Within DFT-r2SCAN, the Y-Au-Al compound Y2AuAl2 (P4/mbm) is found to have a mean Bader basin volume (Y) of 17.4 Å³, a mean Bader basin volume (Au) of 36.4 Å³ and a mean Bader basin volume (Al) of 19.5 Å³.
Within r2SCAN+rVV10, C4H8Li2N8O10 (P-1) is found to have a mean Bader basin volume (Li) of 3.1 Å³, a mean Bader basin volume (C) of 6.5 Å³, a mean Bader basin volume (O) of 15.4 Å³, a mean Bader basin volume (N) of 11.2 Å³ and a mean Bader basin volume (H) of 2.0 Å³.
Cu3OF5 (P21) was studied in DFT-r2SCAN, where its mean Bader basin volume (Cu) equals 8.4 Å³, its mean Bader basin volume (O) equals 12.5 Å³ and its mean Bader basin volume (F) equals 11.8 Å³.
Within r2SCAN+rVV10, potassium neodymium protactinium selenide (K2Nd2PaSe6) (C2/m) is found to have a mean Bader basin volume (K) of 22.3 Å³, a mean Bader basin volume (Nd) of 20.1 Å³, a mean Bader basin volume (Pa) of 21.4 Å³ and a mean Bader basin volume (Se) of 40.9 Å³.